Simulation summary

crystal  space group  functional  volume [Å³/atom]
Sr2Pt7AlAs3  I-4m2  r2SCAN  18.6
SrY5P2S4  P-3m1  PBEsol  21.8
TiW  Fd-3m  r2SCAN  16.1
LiThSb2  Pbcm  optB86b-vdW  25.6